Calculated properties

- delta-chromium metal, palladium at a substitutional site (12-fold site), 1 out of 32: PET-OMAD-S (machine-learned potential) substitution energy 0.5 eV
- PrIr₂Ge₂ in P4/nmm: PBEsol+SOC density of states within about 0.2 eV of the Fermi level 1.630 states/eV per atom, largest spin moment on one atom 1.810 μB, largest orbital moment on one atom, in size 1.671 μB
- CsMnAs in P4/nmm, neutral cesium vacancy, 24-atom supercell: r2SCAN net spin moment of the cell 0.000 μB, largest spin moment on one atom 4.134 μB
- monoclinic yttrium(III) oxide(001) surface, film thickness 5.6 Å: HISS (remark: doubtful: it includes the strain energy of another functional's geometry) surface energy 2.1 J/m²; vs measured: Y2O3 (monoclinic, C2/m): mean surface energy = 2.78 J/m² (surface enthalpy)
- Ga₄Al₂AsSb₅ in C2: r2SCAN+D3(BJ)-ATM (remark: doubtful) electron effective mass 0.06 electron masses
- ilmenite-type nickel titanium oxide(112̄0) surface, film thickness 5.0 Å: r2SCAN (remark: not the ground state) magnetic moment 0.4 μB per atom
- Ba₂MgB₂S₆(100) surface in C2/m, film thickness 14.9 Å: r2SCAN electron affinity 2.4 eV
- Ba₂Zn₄InGe₃ in P4̄m2, neutral zinc vacancy (site 1 of 3), 30-atom supercell: r2SCAN+SOC density of states within about 0.4 eV of the Fermi level 0.314 states/eV per atom